[r2SCAN+U] Sr16Ni15CoO48 (space group Cm) (remark: the magnetic order is undecided): highest magnetic moment on any atom = 0.95 μ_B, magnetization = 0.01 T, E(lowest non-FM order) − E(FM) = 0.0 meV per magnetic atom
[PBE0] Zr7ReP16O56 (space group P-1, triclinic) (remark: the magnetic order is undecided): highest magnetic moment on any atom = 1.48 μ_B, magnetization = 0.03 T
[r2SCAN] TbNi9In2 (space group P4/mbm) (remark: 4f moments left out): highest magnetic moment on any atom = 0.65 μ_B, magnetization = 0.00 T, absolute value of the spin polarization at EF = 0.00 %, E(lowest non-FM order) − E(FM) = -9 meV per magnetic atom
[r2SCAN] strontium copper niobium oxide (Sr23CuNb4O32) (space group Cm, monoclinic) (remark: the magnetic order is undecided): highest magnetic moment on any atom = 0.39 μ_B, magnetization = 0.01 T, E(lowest non-FM order) − E(FM) = 0.0 meV per magnetic atom
[r2SCAN+U] lanthanum copper oxide (LaCuO3) (space group Pnma, orthorhombic): highest magnetic moment on any atom = 0.80 μ_B, magnetization = 0.00 T, E(lowest non-FM order) − E(FM) = -184.8 meV per magnetic atom
[PBEsol] Ga16CuPb7Te16Se16 (space group C2, monoclinic): highest magnetic moment on any atom = 0.24 μ_B, magnetization = 0.00 T, E(lowest non-FM order) − E(FM) = -2 meV per magnetic atom
[r2SCAN] La6CoPd2 (space group P-62m): highest magnetic moment on any atom = 0.82 μ_B, magnetization = 0.00 T, absolute value of the spin polarization at EF = 0.00 %, E(lowest non-FM order) − E(FM) = -11 meV per magnetic atom
[r2SCAN] Y-Fe-Al compound YFe5Al7 (space group Imm2, orthorhombic): highest magnetic moment on any atom = 2.69 μ_B, magnetization = 0.65 T, absolute value of the spin polarization at EF = 24 %, E(lowest non-FM order) − E(FM) = 15 meV per magnetic atom [experiment: YFe5Al7 (I4/mmm): saturation moment per atom 0.446 μB (iron magnetization per formula unit)]